Computed values

Calculations on an In atom (bonded to 5 O and 1 H; to 6 O without the defect; 2.12 Å from the defect) at an O vacancy holding one H (charge +1; as H on metal; the missing O was bonded to 2 In and 2 Zn; nearest metals Zn at 1.9 Å, Zn at 1.9 Å, In at 2.1 Å, In at 2.5 Å and Zn at 3.7 Å) in amorphous In-Ga-Zn-O (In:Ga:Zn = 3:1:1) with r²SCAN (remark: not checked against measurements; a learned potential made the glass; without the cell's charged background, about 0.2 eV higher per unit of positive charge; with the core hole its sign may differ) yield an initial-state In 1s binding-energy shift (relative to its element's mean in the defect-free film) of 0.41 eV and an initial-state In 1s binding-energy shift (relative to the same atom without the defect) of 0.24 eV.
Calculations on an In atom (bonded to 5 O; 3.41 Å from the defect) at interstitial H (charge -1; as a hydroxyl; nearest metals Ga at 2.3 Å, Ga at 2.6 Å, Zn at 2.6 Å, Ga at 2.7 Å and In at 2.9 Å) in amorphous In-Ga-Zn oxide (In:Ga:Zn = 3:2:1) with r²SCAN (remark: not checked against measurements; a learned potential made the glass; it may ionize in a larger cell; metals trap two of the electrons, and in HSE06 such forms are almost never as stable as charge +1; without the cell's charged background, about 0.2 eV higher per unit of positive charge; with the core hole its sign may differ) yield an initial-state In 1s binding-energy shift (relative to its element's mean in the defect-free film) of 0.33 eV and an initial-state In 1s binding-energy shift (relative to the same atom without the defect) of 0.17 eV.